{"compound": "RbSCN", "space_group": "Pnma", "method": "r²SCAN+rVV10", "DOS effective mass md* of the conduction band [mₑ]": 0.68, "electron effective density of states (Nc) at 300 K [cm⁻³]": 1.4e+19, "energy difference between the first and second conduction bands [eV]": 0.23, "mh [mₑ]": 4.6, "valence-band density-of-states effective mass [mₑ]": 9.0, "effective DOS Nv (T = 300 K) [cm⁻³]": 6.8e+20}
{"compound": "C5H8Cl3MnNO", "space_group": "P21/c", "method": "r²SCAN+rVV10", "DOS effective mass md* of the conduction band [mₑ]": 13, "electron effective density of states (Nc) at 300 K [cm⁻³]": 1.2e+21, "separation between the lowest conduction band and the next one of the same spin [eV]": 0.00, "mh [mₑ]": 6.1, "valence-band density-of-states effective mass [mₑ]": 9.0, "effective DOS Nv (T = 300 K) [cm⁻³]": 6.8e+20}
{"compound": "BaSrAs2", "space_group": "P-62m", "method": "r²SCAN+rVV10", "DOS effective mass md* of the conduction band [mₑ]": 0.53, "electron effective density of states (Nc) at 300 K [cm⁻³]": 9.7e+18, "energy difference between the first and second conduction bands [eV]": 0.05, "mh [mₑ]": 0.79, "valence-band density-of-states effective mass [mₑ]": 1.2, "effective DOS Nv (T = 300 K) [cm⁻³]": 3.5e+19}
{"compound": "K2NiF4-type Rb2MgF4", "space_group": "I4/mmm", "method": "r2SCAN", "DOS effective mass md* of the conduction band [mₑ]": 0.52, "electron effective density of states (Nc) at 300 K [cm⁻³]": 9.3e+18, "energy difference between the first and second conduction bands [eV]": 1.82, "mh [mₑ]": 11, "valence-band density-of-states effective mass [mₑ]": 16, "effective DOS Nv (T = 300 K) [cm⁻³]": 1.6e+21}
{"compound": "SrAl2Te4", "space_group": "P4/nbm", "method": "r²SCAN+rVV10", "DOS effective mass md* of the conduction band [mₑ]": 0.30, "electron effective density of states (Nc) at 300 K [cm⁻³]": 4.1e+18, "energy difference between the first and second conduction bands [eV]": 1.22, "mh [mₑ]": 0.63, "valence-band density-of-states effective mass [mₑ]": 2.0, "effective DOS Nv (T = 300 K) [cm⁻³]": 6.9e+19}
{"compound": "KNaPdCl6", "space_group": "P312", "method": "r²SCAN+rVV10", "DOS effective mass md* of the conduction band [mₑ]": 10, "electron effective density of states (Nc) at 300 K [cm⁻³]": 8.5e+20, "energy difference between the first and second conduction bands [eV]": 0.04, "mh [mₑ]": 6.0, "valence-band density-of-states effective mass [mₑ]": 10, "effective DOS Nv (T = 300 K) [cm⁻³]": 8e+20}
{"compound": "Cs2N2S", "space_group": "C2/c", "method": "r²SCAN+rVV10", "DOS effective mass md* of the conduction band [mₑ]": 2.4, "electron effective density of states (Nc) at 300 K [cm⁻³]": 9.5e+19, "energy difference between the first and second conduction bands [eV]": 0.00, "mh [mₑ]": 2.6, "valence-band density-of-states effective mass [mₑ]": 6.7, "effective DOS Nv (T = 300 K) [cm⁻³]": 4.3e+20}
{"compound": "low tridymite (SiO2)", "space_group": "Cc", "method": "r2SCAN", "DOS effective mass md* of the conduction band [mₑ]": 0.55, "electron effective density of states (Nc) at 300 K [cm⁻³]": 1e+19, "energy difference between the first and second conduction bands [eV]": 0.07, "mh [mₑ]": 6.2, "valence-band density-of-states effective mass [mₑ]": 4.4, "effective DOS Nv (T = 300 K) [cm⁻³]": 2.3e+20}
{"compound": "Cs2TeF7", "space_group": "C2/c", "method": "r2SCAN", "DOS effective mass md* of the conduction band [mₑ]": 8.3, "electron effective density of states (Nc) at 300 K [cm⁻³]": 6e+20, "separation between the lowest conduction band and the next one of the same spin [eV]": 4.20, "mh [mₑ]": 18, "valence-band density-of-states effective mass [mₑ]": 17, "effective DOS Nv (T = 300 K) [cm⁻³]": 1.7e+21}
{"compound": "BaH2TeO2F4", "space_group": "Pmn21", "method": "r2SCAN", "DOS effective mass md* of the conduction band [mₑ]": 7.7, "electron effective density of states (Nc) at 300 K [cm⁻³]": 5.3e+20, "energy difference between the first and second conduction bands [eV]": 0.00, "mh [mₑ]": 19, "valence-band density-of-states effective mass [mₑ]": 26, "effective DOS Nv (T = 300 K) [cm⁻³]": 3.3e+21}
{"compound": "SrMoO3", "space_group": "Ibam", "method": "r²SCAN+U", "DOS effective mass md* of the conduction band [mₑ]": 7.0, "electron effective density of states (Nc) at 300 K [cm⁻³]": 4.6e+20, "separation between the lowest conduction band and the next one of the same spin [eV]": 0.00, "mh [mₑ]": 2.8, "valence-band density-of-states effective mass [mₑ]": 5.7, "effective DOS Nv (T = 300 K) [cm⁻³]": 3.4e+20}
{"compound": "Zn2InAsO6", "space_group": "C2/c", "method": "r2SCAN", "DOS effective mass md* of the conduction band [mₑ]": 0.24, "electron effective density of states (Nc) at 300 K [cm⁻³]": 2.9e+18, "energy difference between the first and second conduction bands [eV]": 2.92, "mh [mₑ]": 3.6, "valence-band density-of-states effective mass [mₑ]": 4.1, "effective DOS Nv (T = 300 K) [cm⁻³]": 2.1e+20}
{"compound": "Sr3V2O6", "space_group": "P-1", "method": "r²SCAN+U", "DOS effective mass md* of the conduction band [mₑ]": 11, "electron effective density of states (Nc) at 300 K [cm⁻³]": 8.7e+20, "separation between the lowest conduction band and the next one of the same spin [eV]": 0.00, "mh [mₑ]": 6.7, "valence-band density-of-states effective mass [mₑ]": 6.4, "effective DOS Nv (T = 300 K) [cm⁻³]": 4e+20}
{"compound": "V(CO3)2", "space_group": "C2/c", "method": "r²SCAN+U", "DOS effective mass md* of the conduction band [mₑ]": 3.0, "electron effective density of states (Nc) at 300 K [cm⁻³]": 1.3e+20, "separation between the lowest conduction band and the next one of the same spin [eV]": 0.16, "energy distance to the bottom of the conduction band of opposite spin [eV]": 0.71, "mh [mₑ]": 2.9, "valence-band density-of-states effective mass [mₑ]": 2.8}
{"compound": "RbNa2InF6", "space_group": "R3", "method": "r2SCAN", "DOS effective mass md* of the conduction band [mₑ]": 0.63, "electron effective density of states (Nc) at 300 K [cm⁻³]": 1.2e+19, "energy difference between the first and second conduction bands [eV]": 4.43, "mh [mₑ]": 20, "valence-band density-of-states effective mass [mₑ]": 33, "effective DOS Nv (T = 300 K) [cm⁻³]": 4.9e+21}
{"compound": "Ho2Au5F21", "space_group": "P-1", "method": "r2SCAN", "DOS effective mass md* of the conduction band [mₑ]": 14, "electron effective density of states (Nc) at 300 K [cm⁻³]": 1.3e+21, "energy difference between the first and second conduction bands [eV]": 0.12, "mh [mₑ]": 30, "valence-band density-of-states effective mass [mₑ]": 18, "effective DOS Nv (T = 300 K) [cm⁻³]": 1.9e+21}
{"compound": "SrMnPu2N4", "space_group": "Cmcm", "method": "r2SCAN", "DOS effective mass md* of the conduction band [mₑ]": 13, "electron effective density of states (Nc) at 300 K [cm⁻³]": 1.2e+21, "separation between the lowest conduction band and the next one of the same spin [eV]": 0.00, "mh [mₑ]": 7.0, "valence-band density-of-states effective mass [mₑ]": 13, "effective DOS Nv (T = 300 K) [cm⁻³]": 1.2e+21}
{"compound": "FrNa2Bi", "space_group": "Pmmn", "method": "r²SCAN+rVV10", "DOS effective mass md* of the conduction band [mₑ]": 0.067, "electron effective density of states (Nc) at 300 K [cm⁻³]": 4.4e+17, "energy difference between the first and second conduction bands [eV]": 1.03, "mh [mₑ]": 0.80, "valence-band density-of-states effective mass [mₑ]": 1.9, "effective DOS Nv (T = 300 K) [cm⁻³]": 6.6e+19}
{"compound": "Na3PaGe2Te6", "space_group": "C2/m", "method": "r²SCAN+rVV10", "DOS effective mass md* of the conduction band [mₑ]": 22, "electron effective density of states (Nc) at 300 K [cm⁻³]": 2.6e+21, "energy difference between the first and second conduction bands [eV]": 0.04, "mh [mₑ]": 0.66, "valence-band density-of-states effective mass [mₑ]": 2.2, "effective DOS Nv (T = 300 K) [cm⁻³]": 8.4e+19}
{"compound": "pseudowollastonite (CaSiO3)", "space_group": "C2/c", "method": "r2SCAN", "DOS effective mass md* of the conduction band [mₑ]": 0.49, "electron effective density of states (Nc) at 300 K [cm⁻³]": 8.5e+18, "energy difference between the first and second conduction bands [eV]": 0.27, "mh [mₑ]": 5.5, "valence-band density-of-states effective mass [mₑ]": 5.5, "effective DOS Nv (T = 300 K) [cm⁻³]": 3.2e+20}
{"compound": "Sr2Hf3S8", "space_group": "C2/m", "method": "r²SCAN+rVV10", "DOS effective mass md* of the conduction band [mₑ]": 1.8, "electron effective density of states (Nc) at 300 K [cm⁻³]": 6e+19, "energy difference between the first and second conduction bands [eV]": 0.05, "mh [mₑ]": 1.8, "valence-band density-of-states effective mass [mₑ]": 5.0, "effective DOS Nv (T = 300 K) [cm⁻³]": 2.8e+20}
{"compound": "BaFeO4", "space_group": "Pnma", "method": "r²SCAN+U", "DOS effective mass md* of the conduction band [mₑ]": 12, "electron effective density of states (Nc) at 300 K [cm⁻³]": 1.1e+21, "separation between the lowest conduction band and the next one of the same spin [eV]": 0.00, "mh [mₑ]": 5.5, "valence-band density-of-states effective mass [mₑ]": 8.4, "effective DOS Nv (T = 300 K) [cm⁻³]": 6.1e+20}
{"compound": "Rb2MgThSe4", "space_group": "P2/m", "method": "r²SCAN+rVV10", "DOS effective mass md* of the conduction band [mₑ]": 1.1, "electron effective density of states (Nc) at 300 K [cm⁻³]": 2.9e+19, "energy difference between the first and second conduction bands [eV]": 0.81, "mh [mₑ]": 1.4, "valence-band density-of-states effective mass [mₑ]": 2.4, "effective DOS Nv (T = 300 K) [cm⁻³]": 9.5e+19}
{"compound": "CdGaWO5", "space_group": "C2/c", "method": "r²SCAN+U", "DOS effective mass md* of the conduction band [mₑ]": 0.28, "electron effective density of states (Nc) at 300 K [cm⁻³]": 3.8e+18, "separation between the lowest conduction band and the next one of the same spin [eV]": 0.90, "energy distance to the bottom of the conduction band of opposite spin [eV]": 0.25, "mh [mₑ]": 1.9, "valence-band density-of-states effective mass [mₑ]": 2.5}
{"compound": "Cs2SnSb2S6", "space_group": "P-3", "method": "r²SCAN+rVV10", "DOS effective mass md* of the conduction band [mₑ]": 0.68, "electron effective density of states (Nc) at 300 K [cm⁻³]": 1.4e+19, "energy difference between the first and second conduction bands [eV]": 1.44, "mh [mₑ]": 2.3, "valence-band density-of-states effective mass [mₑ]": 7.7, "effective DOS Nv (T = 300 K) [cm⁻³]": 5.3e+20}
{"compound": "C19H17BrO2", "space_group": "P21", "method": "r²SCAN+rVV10", "DOS effective mass md* of the conduction band [mₑ]": 4.8, "electron effective density of states (Nc) at 300 K [cm⁻³]": 2.6e+20, "energy difference between the first and second conduction bands [eV]": 0.00, "mh [mₑ]": 39, "valence-band density-of-states effective mass [mₑ]": 15, "effective DOS Nv (T = 300 K) [cm⁻³]": 1.5e+21}
{"compound": "tetragonal chalcocite (Cu2S)", "method": "r2SCAN", "DOS effective mass md* of the conduction band [mₑ]": 0.29, "electron effective density of states (Nc) at 300 K [cm⁻³]": 3.9e+18, "energy difference between the first and second conduction bands [eV]": 0.21, "mh [mₑ]": 1.8, "valence-band density-of-states effective mass [mₑ]": 3.9, "effective DOS Nv (T = 300 K) [cm⁻³]": 2e+20, "lab value": "Cu2S (phase not stated): hole mass 0.7 m_e (300 K)"}
{"compound": "C10H14ClMnN5O5", "space_group": "P-1", "method": "r²SCAN+rVV10", "DOS effective mass md* of the conduction band [mₑ]": 9.3, "electron effective density of states (Nc) at 300 K [cm⁻³]": 7.2e+20, "separation between the lowest conduction band and the next one of the same spin [eV]": 0.04, "valence-band density-of-states effective mass [mₑ]": 15, "effective DOS Nv (T = 300 K) [cm⁻³]": 1.5e+21, "VB1–VB2 splitting in the spin channel of the VBM [eV]": 0.16}
{"compound": "Ba3CrTi2O9", "space_group": "C2/m", "method": "r²SCAN+U", "DOS effective mass md* of the conduction band [mₑ]": 2.2, "electron effective density of states (Nc) at 300 K [cm⁻³]": 7.9e+19, "separation between the lowest conduction band and the next one of the same spin [eV]": 1.31, "mh [mₑ]": 5.0, "valence-band density-of-states effective mass [mₑ]": 6.4, "effective DOS Nv (T = 300 K) [cm⁻³]": 4e+20}
{"compound": "Fr2AgScBr6", "space_group": "Fm-3m", "method": "r²SCAN+rVV10", "DOS effective mass md* of the conduction band [mₑ]": 15, "electron effective density of states (Nc) at 300 K [cm⁻³]": 1.4e+21, "energy difference between the first and second conduction bands [eV]": 0.00, "mh [mₑ]": 0.89, "valence-band density-of-states effective mass [mₑ]": 7.0, "effective DOS Nv (T = 300 K) [cm⁻³]": 4.7e+20}
{"compound": "C8H13ClN2O4Pd", "space_group": "P21/m", "method": "r²SCAN+rVV10", "DOS effective mass md* of the conduction band [mₑ]": 17, "electron effective density of states (Nc) at 300 K [cm⁻³]": 1.8e+21, "energy difference between the first and second conduction bands [eV]": 0.00, "mh [mₑ]": 22, "valence-band density-of-states effective mass [mₑ]": 16, "effective DOS Nv (T = 300 K) [cm⁻³]": 1.6e+21}
{"compound": "PbReO4Cl", "space_group": "C2/m", "method": "r²SCAN+rVV10", "DOS effective mass md* of the conduction band [mₑ]": 4.4, "electron effective density of states (Nc) at 300 K [cm⁻³]": 2.3e+20, "energy difference between the first and second conduction bands [eV]": 0.09, "mh [mₑ]": 6.6, "valence-band density-of-states effective mass [mₑ]": 8.5, "effective DOS Nv (T = 300 K) [cm⁻³]": 6.3e+20}